With r²SCAN+rVV10, we obtain for one niobium atom on an unsupported 1T-phase SnS2 monolayer with one sulfur vacancy on the upper side (remark: this method missed its lab check; may not be converged) an energy relative to the free atom (at the transition state for passing through) of -5.29 eV, an energy relative to bulk Nb (at the transition state for passing through) of 1.48 eV and an energy relative to an adatom on the pristine sheet (at the transition state for passing through) of 0.14 eV.
With r2SCAN meta-GGA, we obtain for an added Sb atom in a-Cu50Ta50 (relaxed from the largest voids, site-averaged) (remark: a learned potential made the glass) a Bader charge of Sb (at rest) of -0.57 e, a Bader volume of Sb (at rest) of 21.0 Å³, a magnetic moment of Sb (at rest) of 0 μB and a distance from Sb to its nearest atom (at rest) of 2.56 Å.